With r2SCAN, we obtain for Ca3Ni8Ga (space group R3m) an average volume of calcium atoms by Bader partitioning of 12.0 Å3, an average volume of nickel atoms by Bader partitioning of 14.8 Å3 and an average volume of gallium atoms by Bader partitioning of 16.2 Å3.
With r2SCAN, we obtain for Mg5Pd4Au (space group P4/mmm) an average volume of magnesium atoms by Bader partitioning of 5.6 Å3, an average volume of palladium atoms by Bader partitioning of 26.1 Å3 and an average volume of gold atoms by Bader partitioning of 28.3 Å3.